Computed values

[optB88-vdW] Y3Au4Ga2 (space group C2/m), (110) surface, film thickness 8.2 Å: DOS within ~0.2 eV of EF = 0.676 states/eV per atom
[DFT-PBEsol] Rh7Pt2 (space group P-31m), (0001) surface, 13.2 Å film: DOS within ~0.2 eV of EF = 1.550 states/eV per atom